DFT results

Crystal & System & Functional & Remark & Result \\
\hline
the gas-phase reaction ReO3Me + HF → ReO3F + CH4 & - & transition-state theory on PBE0-D3(BJ) & not checked against measurements; the barrier from the reactants' complex may be much higher & lg(k′/s⁻¹) at 200 °C and 100 Pa coreactant partial pressure, pseudo-first-order -11.6; lg(k′/s⁻¹) at 300 °C and 100 Pa coreactant partial pressure, pseudo-first-order -9.1; lg(k′/s⁻¹) at 400 °C and 100 Pa coreactant partial pressure, pseudo-first-order -7.3 \\
β-Si$_3$N$_4$(0001) surface with 6.0 NH$_2$/nm² and 6.0 NH/nm² & recoil ejection of NH2 from the surface, NH$_2$ launched as a whole along the outward normal, its N having 1 bond to surface Si and lying 0.86 Å below the outermost atom, 1.50 nm² surface cell, T = 0 K & r2SCAN molecular dynamics & not checked against measurements & estimated kinetic energy of outward center-of-mass motion of escaped NH$_2$ for a recoil of 5.573 eV 0.01 eV; estimated kinetic energy of outward center-of-mass motion of escaped NH$_2$ for a recoil of 5.88 eV 0.38 eV; estimated kinetic energy of outward center-of-mass motion of escaped NH$_2$ for a recoil of 6.995 eV 1.54 eV \\
aqueous Si–N bond hydrolysis in the silicon nitride model cluster SiF$_3$-N(SiH$_3$)$_2$ with assistance from H$_2$PO$_4$⁻ & plus 3 explicit H2O, etchant conc. 1 M, proceeding associatively on a path other than the lowest found & ωB97M-V/C-PCM//B3LYP-D4 & this method missed its lab check; ωB97M-V's Si-N barriers are far below those from measured etch rates & activation free energy at 25 °C (largest rise from the reactants or any earlier minimum) 67.3 kJ mol⁻¹ \\
splitting of surface-bound SiCl$_4$ into surface-bound SiCl$_3$ and one chlorine adatom on the silicon/titanium-terminated (131) face of C54 TiSi$_2$ (a-axis shortest, c-axis longest) & - & RPBE//rev-vdW-DF2 & not checked against measurements & reaction energy relative to isolated adsorbed species, without coadsorbate interactions -2.22 eV \\
elementary step CH$_2$OH* + * → CHOH* + H* on Mo(321) & - & r2SCAN+rVV10//rev-vdW-DF2 & not checked against measurements & reaction energy relative to isolated adsorbed species, without coadsorbate interactions -0.11 eV \\
gaseous Re(O)Me⁻ & anion of: methyloxorhenium & ωB97M-V//ωB97X-D3(BJ) & a ground state's spin is unsure & ground-state 2S + 1 value 4 \\
a-HfO$_2$ with a surface OH coverage of 6.7 per nm² & reaction [C2H5O]* + MoCl5 → Cl* + [C2H5O]MoCl4 at a full inhibitor layer of ethanol (bound by EtOH + OH* → C2H5O* + H2O; 5.9 per nm²), less one molecule per cell,, cell footprint 1.19 nm², gas pressure set to 10 Pa & transition-state theory on optB88-vdW//r2SCAN+rVV10 & not checked against measurements; a structure isn't fully relaxed; from a constrained structure, not a true saddle; its electronic state is in doubt; one patch of a glass that a learned potential made; the top may be a constrained point on the way into the layer; with estimated vibrations & log10 of the first-order rate constant for reaction of the adsorbed species, in s⁻¹, at 400 °C 6.6 \\
aqueous cleavage of the Ga-N bond of [Ga(OH)3-NH2]⁻ (a cluster model of GaN in an alkali) by H2O2 (keeping its O-O bond) & explicit solvation by 3 further H2O, 1 mol dm⁻³ etchant, mechanism in which the metal first coordinates the new ligand & ωB97M-V/SMD//B3LYP-D4 & this method missed its lab check; the metal has fewer neighbors than in many solids, so may react far more easily than its film; the metal may hold too few waters; ωB97M-V's barriers on metals are below measured ones & activation free energy at 25 °C (largest rise from the reactants or any earlier minimum) 30.9 kJ mol⁻¹; log10 k (Eyring, per bond, k in s⁻¹, 25 °C, 1 M etchant) 7.4 \\